First-principles data

LAK on r2SCAN geometries predicts that an O atom (bonded to 1 In, 1 Ga and 2 Zn; 3.78 Å from the defect) at an O vacancy holding one H (charge -1; as H on metal; the missing O was bonded to 2 In, 1 Ga and 1 Zn; nearest metals Zn at 2.1 Å, Ga at 2.2 Å, In at 2.6 Å, Ga at 3.2 Å and In at 3.2 Å) in a-InGaZnO₄ (low density, 4.75 g/cc) (remark: such values missed their lab check; a learned potential made the glass; it may ionize in a larger cell; metals trap two of the electrons, and in HSE06 such forms are almost never as stable as charge +1; includes a lasting rearrangement of the glass) has an electric quadrupole coupling constant C_Q of the O-17 nucleus of -3.18 MHz.
r2SCAN with semicore states gives an O atom (bonded to 1 In, 1 Ga and 1 Zn at 1.86 to 2.13 Å) in amorphous In-Ga-Zn-O (In:Ga:Zn = 3:1:2) (no defects, quench #1) (remark: such values missed their lab check; a learned potential made the glass) an electric quadrupole coupling constant C_Q of the O-17 nucleus of 3.85 MHz.